a Si dangling bond (backed by three Si) with added S near the interface of SiO2 on Si0.75Ge0.25(001) strained to Si, 0.8 Å into the Si0.75Ge0.25 from interface 2 by r²SCAN (remark: one site in one model; one charge is only metastable; a lower structure may be missing; the passivant also bonds to other atoms; the defect moves or rebonds away from this site; a nearby site is lower; the same calculation in HSE06 missed its lab check) -> +1/0 CTL relative to the Si0.75Ge0.25 VBM 0.92 eV